First-principles data

AM05 gives a Re dopant on a Mo site in CoMoNi2Si5 (I-4m2) (1 in every 5 substituted) a mean density of states in a window of roughly ±0.4 eV centred on EF of 0.469 states/eV per atom. LDA predicts that neutral Li in an interstitial position in O5PPdSr (C2/c) (32-atom simulation cell) has a mean density of states in a window of roughly ±0.4 eV centred on EF of 0.220 states/eV per atom. GGA-PBEsol gives a C dopant on a N site in N2ScZr (R-3m) (1 in every 14 substituted) a mean density of states in a window of roughly ±0.4 eV centred on EF of 0.221 states/eV per atom. GGA-PBEsol predicts that P substituting for Te (next to 4 Te) in BiSbTe3 (C2/m) (8.33% P) has a mean density of states in a window of roughly ±0.4 eV centred on EF of 0.342 states/eV per atom. HSE12 predicts that a Ti dopant on a Ta site (site 2 of 2) in C4HfNbTa2 (Pmm2) (1 in every 8 substituted) has a mean density of states in a window of roughly ±0.4 eV centred on EF of 0.249 states/eV per atom. GGA-PBEsol gives a Pt dopant on a Ni site in shandite-type In2Ni3Se2 (1 in every 12 substituted) a mean density of states in a window of roughly ±0.4 eV centred on EF of 0.501 states/eV per atom. HSE predicts that CaPd2Sb (Pnma) has a mean density of states in a window of roughly ±0.4 eV centred on EF of 0.240 states/eV per atom. LDA gives MoSi2-type AlAu2 a mean density of states in a window of roughly ±0.4 eV centred on EF of 0.229 states/eV per atom. r²SCAN predicts that Pd5AgAu2 (Cmmm) has a mean density of states in a window of roughly ±0.4 eV centred on EF of 1.062 states/eV per atom, an isotropic shear modulus μ (Hill approximation) of 46.01 GPa, a Hill Young's modulus EH of 126.3 GPa, a ΔH_mix relative to Pd5Ag3 (Cmmm) and Pd5Au3 (Cmmm) of -12.13 meV/atom, a ν_VRH of 0.373 and a longitudinal sound speed in the polycrystalline material of 4.086 km/s. r²SCAN predicts that Sn substituting for Mg in MgRhSb (F-43m) (1 in 8) has a mean density of states in a window of roughly ±0.4 eV centred on EF of 0.537 states/eV per atom. MS-PBEl gives InMgPt2 (P4/mmm) a mean density of states in a window of roughly ±0.4 eV centred on EF of 0.288 states/eV per atom. GAM predicts that a Li dopant on a Co site in CoNa2Se2 (Ibam) (1 in every 6 substituted) (remark: not the ground state) has a mean density of states in a window of roughly ±0.4 eV centred on EF of 0.513 states/eV per atom, a degree of spin polarisation around EF of -83.56 %, a total magnetic moment per cell of 16 Bohr magnetons and a largest local magnetic moment (spin contribution) of 2.237 Bohr magnetons. SOGGA predicts that a Ni dopant on a Pt site in BaInMgPt2 (I-4m2) (25% Ni substitution) has a mean density of states in a window of roughly ±0.4 eV centred on EF of 0.530 states/eV per atom. HSE predicts that Ag3Hg (Pm-3m) has a mean density of states in a window of roughly ±0.4 eV centred on EF of 0.224 states/eV per atom. r²SCAN predicts that a neutral Nb antisite on the Mo site in CMoN4Nb4 (P3m1) (40-atom simulation cell) has a mean density of states in a window of roughly ±0.4 eV centred on EF of 0.189 states/eV per atom. r²SCAN predicts that Ni12P7Sc2 (P-6) has a mean density of states in a window of roughly ±0.4 eV centred on EF of 0.508 states/eV per atom.